Calculated properties

gaseous CrCp, name: (cyclopentadienyl)chromium by ωB97M-V//ωB97X-D3(BJ) => adiabatic electron affinity EA_ad 0.79 eV
gaseous HfH, name: hafnium monohydride by r2SCAN-D4//ωB97X-D3(BJ) => adiabatic electron affinity EA_ad 0.51 eV
gaseous WO2, name: tungsten dioxide by PBE0-D3(BJ)//ωB97X-D3(BJ) => adiabatic electron affinity EA_ad 2.09 eV
gaseous AlCl3(thf), name: trichloro(tetrahydrofuran)aluminium by CCSD(T)//ωB97X-D3(BJ) (remark: not checked against measurements; the ion is at best metastable; a dipole-bound anion wouldn't show in this basis) => adiabatic electron affinity (anion is a weakly bound complex of fragments) 0.04 eV
gaseous CoCl2(NCMe), name: (acetonitrile)dichlorocobalt by PBE0-D3(BJ)//ωB97X-D3(BJ) (remark: not checked against measurements; the ion may have a lower form) => adiabatic electron affinity (anion is a weakly bound complex of fragments) 1.97 eV
gaseous P(NEt2)2, name: bis(diethylamido)phosphorus by ωB97M-V//ωB97X-D3(BJ) (remark: not checked against measurements) => adiabatic electron affinity EA_ad 0.60 eV
gaseous YCl(NMe2), name: chloro(dimethylamido)yttrium by ωB97M-V//ωB97X-D3(BJ) (remark: not checked against measurements) => adiabatic electron affinity EA_ad 1.08 eV
gaseous Cu(nacnac)(NCMe), name: (acetonitrile)(N,N'-dimethyl-2,4-pentanediiminato)copper by B2GP-PLYP-D3(BJ)//ωB97X-D3(BJ) (remark: not checked against measurements; the ion may have a lower form; the ion is at best metastable; a dipole-bound anion wouldn't show in this basis) => adiabatic electron affinity EA_ad -0.46 eV
gaseous Cr(CO)5(OH2), name: aquapentacarbonylchromium by r2SCAN-D4//ωB97X-D3(BJ) (remark: not checked against measurements) => adiabatic electron affinity (anion is a weakly bound complex of fragments) 1.88 eV, vertical photodetachment energy of the anion (loosely associated fragments) 2.90 eV
gaseous PH2(hmds), name: (bis(trimethylsilyl)amino)phosphine by B2GP-PLYP-D3(BJ)//ωB97X-D3(BJ) (remark: not checked against measurements; the ion is at best metastable) => adiabatic electron affinity (anion is a weakly bound complex of fragments) -0.39 eV, vertical photodetachment energy of the anion (loosely associated fragments) 2.11 eV